DFT results

## molybdenum tantalum niobium arsenide (Mo2TaNbAs6) in Cm
r²SCAN results
DOS within ~0.4 eV of EF: 0.439 states/eV per atom
E_mix (ref. MoNbAs3 and MoTaAs3, both C2/m): -0.014 meV per atom

## intermetallic TiV2Ir in P4_2/mmc, neutral vanadium-on-iridium antisite, 32-site supercell
HSE12s results
DOS within ~0.4 eV of EF: 0.652 states/eV per atom